formula  space group  theory  result
Rb2BaNpO5  Immm  HSE06  computed minimum direct band gap 4.03 eV
KAgPuS3  #63  HSE06  computed minimum direct band gap 1.54 eV
LaZrF7  P21  HSE06  computed minimum direct band gap 8.61 eV; computed energy gap including spin-orbit interaction 8.57 eV
K2Zn2MnTe4  #12  HSE06  computed minimum direct band gap 1.62 eV; computed energy gap including spin-orbit interaction 1.62 eV